Computed values

VFeO4-I by r²SCAN+U -> Fe 3d orbital occupancy per atom 5.6, Fe 3d-band center vs. VBM (occupied states) -5.56 eV, V 3d orbital occupancy per atom 2.9, V 3d-band center vs. VBM (occupied states) -3.14 eV, O 2p orbital occupancy per atom 4.9, O 2p-band center vs. VBM (occupied states) -2.34 eV
C8H5F6NO4S2 (Fdd2) by r²SCAN+rVV10 -> electron effective mass along [100] 1.8 m_0
Cu2AuGe4 (C2/m) by r²SCAN -> shortest Cu–Ge distance 2.47 angstrom, shortest Cu–Au distance 2.61 angstrom
Yb2Pb (P63/mmc) by r²SCAN -> Yb 5d orbital occupancy per atom 1.6, Yb 5d-band center vs. E_F (occupied states) -2.70 eV, Yb 4f orbital occupancy per atom 13.8, Yb 4f-band center vs. E_F (occupied states) -0.27 eV, Pb 6s orbital occupancy per atom 1.3, Pb 6s-band center vs. E_F (occupied states) -8.84 eV